Within r2SCAN, the (C(Si) + V(N)) complex in beta-N4Si3 (P6_3/m, no. 176) (charge +1, on the N site with 3 Si at 1.73 Å, atom: Si with 3 N at 1.74 to 1.76 Å, 1.6 Å from the defect) (remark: the vacancy's electrons may be shared out unevenly) is found to have a ground-state q_Bader(Si) of 2.29 e and a change in Si Bader charge relative to the perfect crystal of -0.79 e.
Within r2SCAN on r2SCAN+rVV10 geometries, a surface Si atom (bonded to H and 3 Si; 0.9 Å below the adsorbate-free surface's top heavy atom) beside reacted F2 (split into 2 × F (on Si)) on Si(111), with one H on each top Si atom (coverage 0.87 per nm²) (remark: other products may be lower) is found to have a ground-state partial charge on Si from Bader analysis of 0.44 e and an atoms-in-molecules (AIM) charge on Si with the core vacancy present and its charge counted of -0.84 e.
Within r2SCAN, the (Ge(Si) + V(O)) complex in alpha-quartz O2Si (P3_221, no. 154) (charge 0, atom: Si with 3 O at 1.60 to 1.62 Å and 1 Ge at 2.45 Å, 1.4 Å from the defect) is found to have a ground-state q_Bader(Si) of 2.77 e and a change in Si Bader charge relative to the perfect crystal of -0.49 e.
Si(i) in 4H-CSi (P6_3mc, no. 186) (4H polytype, charge +2, atom: Si with 4 C at 1.82 to 2.00 Å and 1 Si at 2.36 Å, bonded to the defect's own Si) was studied in r2SCAN, where its ground-state q_Bader(Si) equals 2.69 e and its change in Si Bader charge relative to the perfect crystal equals -0.05 e.